formula	space group	system	theory	remark	result
GaBAsSb	P3m1	-	SevenNet-l3i5 (machine-learned potential)	doubtful: the cell is unstable against strain in DFT	compression modulus 60 GPa
ZrHf2S6	C2/m	ε_biax = -1.5% in the (001) plane	PBE+D3(BJ)	-	volume 21.1 A^3/atom